Calculated properties

amorphous InGaZnO4 with a low mass density of 5.53 g cm⁻³, In atom (bonded to 5 O; to 6 O without the defect; 2.44 Å from the defect) at an O vacancy holding one H (charge +1; as H on metal; the missing O was bonded to 3 In and 1 Ga; nearest metals Ga at 1.9 Å, In at 2.2 Å, In at 2.4 Å, In at 2.6 Å and Zn at 3.3 Å) by LAK on r²SCAN geometries (remark: such values missed their lab check, which had only other elements; a learned potential made the glass; includes a lasting rearrangement of the glass) => ¹¹⁵In NQCC (C_Q) -224 MHz